BaLa2PtO5 in P4/mbm, La on Ba's site / r2SCAN with HSE06 band edges / number of singly occupied orbitals in the +1 charge state: 0.00 / number of singly occupied orbitals in the 0 charge state: 1 / number of singly occupied orbitals in the -1 charge state: 0.00